Calculated properties

4H-SiC (space group P63mc), F on C's site next to P on Si's site, 4H polytype, charge +1, spin 1/2, on the hexagonal site of Si and the quasi-cubic site of C, about C1 symmetry, nucleus: C with 4 Si at 1.88 to 1.89 Å, 1.88 Å from the atom with the most spin by DD-PBE0 on HSE06 geometries => isotropic HFCC for ¹³C 7.41 MHz, dipolar ¹³C hyperfine coupling constant T (A∥ = a_iso + 2T) 3.28 MHz, net unpaired spin inside the atomic Voronoi polyhedron 0.036 electrons
diamond (C), Mg at a substitutional site, charge 0, spin 1, about C3v symmetry, nucleus: C with 4 C at 1.53 to 1.55 Å, 2.3 Å from the atom with the most spin, mean of 9 alike by PBEsol on HSE06 geometries (remark: not a gapped ground state in this method) => isotropic HFCC for ¹³C 10.4 MHz, dipolar ¹³C hyperfine coupling constant T (A∥ = a_iso + 2T) 2.13 MHz, net unpaired spin inside the atomic Voronoi polyhedron 0.032 electrons